Formula	Space group	Functional	ΔE$_f$ [eV atom⁻¹]
BaSiGe	P2/c	PBEsol	-0.5
K$_4$LiCuAsSb	Cm, No. 8	HSE06	-0.5